Calculated properties

Compound	Symmetry	Method	Magnetization M [μB per atom]
Mn2Ir4HgGe	R-3m, #166	r2SCAN meta-GGA	1.06
VSnS4	P3m1	r²SCAN+rVV10	0.17